Q: What does r2SCAN give for Cs2BaBe2F8 in R-3m?
A: The formation energy is -3.58 eV per atom.

Q: What does r2SCAN give for Hf2VB2 in P4/mbm?
A: The formation energy is -0.68 eV per atom.

Task: estimate the r2SCAN+rVV10 result for Br2 Cs2 F2 Yb1 in I4/mmm, tetragonal.
Answer: formation energy -2.81 eV per atom

Task: estimate the r2SCAN result for GdY2Mg3ZnGa2 in Amm2.
Answer: formation energy -0.50 eV per atom

Q: What does r2SCAN+rVV10 give for AlH₅C₆OCl₂ in P1̄, triclinic?
A: The formation energy is -0.56 eV per atom.

Q: What does r2SCAN give for Fe2 Mo1 Ni1 in I4̄m2, tetragonal?
A: The formation energy is 0.14 eV per atom.

Q: What does r2SCAN give for B2 In1 O6 Sr1 in R3̄, rhombohedral?
A: The formation energy is -2.41 eV per atom.

Task: estimate the r2SCAN result for Cu4AgSb in F-43m.
Answer: formation energy 0.07 eV per atom